Computed values

We ran HISS on the (100) surface of AgSn5Sb4 (space group I4/mmm) (6.0 Å thick layer) and found that its theoretical energy gap is 0.00 eV.
When a thin (110)-oriented layer of IrRh4 (film thickness ~8 Å, {210}-oriented with respect to the parent cubic axes, Pt in place of the outermost Rh) is calculated with HSE12s, the theoretical energy gap is 0.00 eV.
We ran vdW-DF2 on MnAg2Au6Cu2 (space group C2/m) and found that its theoretical energy gap is 0.00 eV.
We ran hybrid DFT (HSE06) on Cu6BiSbSe8 (space group Amm2) and found that its theoretical energy gap is 0.00 eV.